Calculations on a Ga atom (bonded to 4 O; to 5 O without the defect; 1.86 Å from the defect) at an O vacancy with one H 4.3 Å away (charge +1; as H on metal; the missing O was bonded to 1 In and 2 Ga; the metals nearest to the vacant site are Ga at 1.9 Å, In at 2.0 Å, Ga at 2.3 Å, In at 2.9 Å and Ga at 3.5 Å) in amorphous oxide of In and Ga in the atomic ratio 1:2 with r2SCAN (remark: not checked against measurements; a learned potential made the glass; without the cell's charged background, about 0.2 eV higher per unit of positive charge; with the core hole its sign may differ) yield a Ga 1s binding energy shift in the initial-state approximation, relative to the Ga mean in the pristine film of 0.83 eV and an initial-state Ga 1s core-level binding energy shift relative to the same atom in the defect-free structure of 1.21 eV.

With rev-vdW-DF2, we obtain for Zn_S defect in a free-standing 2H-WS2 monolayer a ground-state charge for electron chemical potential at midgap of 0.00 e.